DFT results

La<sub>2</sub>Rh<sub>3</sub>Ge in R-3m, No. 166, -3% biaxial strain in the (0001) plane
functional: r2SCAN meta-GGA
electronic DOS in a window of about ±0.2 eV centered on the Fermi energy: 0.515 states/eV per atom
total energy per atom referenced to zero strain: 22.27 meV/atom
mean biaxial stress (tension positive): -6.489 GPa

CaCu2Si in R-3m
functional: r2SCAN+SOC
electronic DOS in a window of about ±0.2 eV centered on the Fermi energy: 0.322 states/eV per atom
average band velocity magnitude at E<sub>F</sub>: 7.096 10⁵ m/s

Cs<sub>2</sub>AuCdI in P4/nmm, No. 129, at 2 GPa
functional: rMS-RPBEl
electronic DOS in a window of about ±0.2 eV centered on the Fermi energy: 0.279 states/eV per atom

TaWNb<sub>2</sub>P<sub>4</sub> in Fmm2, No. 42
functional: r2SCAN meta-GGA
electronic DOS in a window of about ±0.2 eV centered on the Fermi energy: 0.305 states/eV per atom

AgPtSb in F-43m, No. 216, on the lattice of CuPtSb
functional: HSE06 hybrid DFT
electronic DOS in a window of about ±0.2 eV centered on the Fermi energy: 0.345 states/eV per atom
average band velocity magnitude at E<sub>F</sub>: 11.89 10⁵ m/s

BaCuGe<sub>3</sub> in I4mm, No. 107
functional: rev-vdW-DF2
electronic DOS in a window of about ±0.2 eV centered on the Fermi energy: 0.260 states/eV per atom
modulus of rigidity (Hill average): 29.04 GPa
Young's modulus (Voigt–Reuss–Hill average): 74.35 GPa
elastic stiffness constant C<sub>11</sub>: 81.79 GPa
elastic stiffness constant C<sub>12</sub>: 55.53 GPa
elastic stiffness constant C<sub>13</sub>: 34.42 GPa

VTe<sub>2</sub> in P-6m2, No. 187, on the lattice of MoTe2
functional: vdW-DF-cx
electronic DOS in a window of about ±0.2 eV centered on the Fermi energy: 0.434 states/eV per atom
near-E<sub>F</sub> spin polarization: 2.81 %
max. atomic spin moment m<sub>s</sub>: 0.902 Bohr magnetons

TaNbPd3 in Cmcm
functional: r2SCAN meta-GGA
electronic DOS in a window of about ±0.2 eV centered on the Fermi energy: 0.648 states/eV per atom

CaLaAg2As2 in P-3m1, on the lattice of CaLaPd2As2
functional: optB88-vdW
electronic DOS in a window of about ±0.2 eV centered on the Fermi energy: 0.353 states/eV per atom

Sc3Mn2Zn in P4/mmm
functional: AM05
electronic DOS in a window of about ±0.2 eV centered on the Fermi energy: 1.234 states/eV per atom
near-E<sub>F</sub> spin polarization: -65.19 %
max. atomic spin moment m<sub>s</sub>: 2.026 Bohr magnetons

Ru4PtAl5 in P4/mmm
functional: DFT-LDA
electronic DOS in a window of about ±0.2 eV centered on the Fermi energy: 0.598 states/eV per atom

Fe<sub>2</sub>Co in P-3m1, No. 164, +3% biaxial strain in the (0001) plane
functional: WC
electronic DOS in a window of about ±0.2 eV centered on the Fermi energy: 0.454 states/eV per atom
near-E<sub>F</sub> spin polarization: -23.79 %
max. atomic spin moment m<sub>s</sub>: 2.750 Bohr magnetons

MgScNiCu in F-43m, No. 216
functional: HLE17
electronic DOS in a window of about ±0.2 eV centered on the Fermi energy: 0.768 states/eV per atom
average band velocity magnitude at E<sub>F</sub>: 4.454 10⁵ m/s

VNb<sub>5</sub>N<sub>3</sub> in Cm, No. 8
functional: DFT (PBEsol)
electronic DOS in a window of about ±0.2 eV centered on the Fermi energy: 0.442 states/eV per atom
modulus of rigidity (Hill average): 135.9 GPa
Young's modulus (Voigt–Reuss–Hill average): 350.1 GPa
Voigt-Reuss-Hill Poisson ratio ν<sub>VRH</sub>: 0.288
polycrystalline longitudinal sound velocity: 7.512 km s⁻¹
transverse wave speed c<sub>T</sub> in a polycrystalline solid: 4.100 km s⁻¹

CdWN<sub>2</sub> in P6<sub>3</sub>/mmc, No. 194
functional: GAM
electronic DOS in a window of about ±0.2 eV centered on the Fermi energy: 0.192 states/eV per atom

alpha-ThSi2-type LaGe<sub>2</sub>
functional: HSEsol
electronic DOS in a window of about ±0.2 eV centered on the Fermi energy: 0.285 states/eV per atom